Simulation summary

crystal  space group  functional  result
C4H4CdN6S4  C2/c  r2SCAN+rVV10  second-order elastic constant C46 2.2 GPa
C9H10ClNO5S  P-1  r2SCAN+rVV10  shortest H–O distance 1.02 Å; shortest C–H distance 1.08 Å; shortest C–O distance 1.22 Å; shortest O–N distance 1.23 Å; d_NN(C–C) 1.38 Å; shortest O–S distance 1.52 Å
TiPdPtZn  F-43m  r²SCAN  L* (CIELAB colour) 71; color coordinate a* 5; CIELAB b* 0.00; C*_ab 5
C3H10NO3P  P2_1  r2SCAN+rVV10  hole mass along the b-axis 8.0 m_e
CaLa2CBi  P4/mmm  r2SCAN+rVV10  L* (CIELAB colour) 65; color coordinate a* -1; CIELAB b* -5; C*_ab 5
Al2In3Hf3  P-62m  r²SCAN  In NQCC (absolute value) 144 MHz; highest NQR transition frequency for In 23.7 MHz; zz component of the Al electric-field-gradient tensor in its principal axis system 0.60 ×10²¹ V/m²; Al-site field-gradient asymmetry parameter 0.00; Al NQCC (absolute value) 2.14 MHz; highest NQR transition frequency for Al 0.643 MHz
Ga3In6Br14  P3  r2SCAN+rVV10  magnetic moment per atom 0.0 μ_B/atom
AlCrV6  Pm-3  r²SCAN  real dielectric function ε_1(633 nm) -6.6; imaginary permittivity ε″ at 633 nm 30
Sc2Ru2In  Immm  r²SCAN  atomic volume 19 A^3/atom
SnNiBa  C2/m  r²SCAN  modulus of rigidity 20.0 GPa; E 49.3 GPa; Poisson's coefficient ν 0.23; theoretical density 6.22 g/cm³; bulk modulus −V(∂P/∂V) 26.3 GPa; A^U 1.9
NiTaSe5  Cmcm  r2SCAN+rVV10  maximum ρλ over the transport axes 305 ×10⁻¹⁶ Ω m²
CoZnTe3O8  C2  r2SCAN+U  second-order elastic constant C44 19.5 GPa; second-order elastic constant C55 38.8 GPa; second-order elastic constant C66 16.3 GPa; second-order elastic constant C15 1.7 GPa; second-order elastic constant C25 6.5 GPa; second-order elastic constant C35 1.1 GPa